Calculations on SrIr2 in Fd-3m with RPBE yield a V/N of 19.8 Å^3/atom.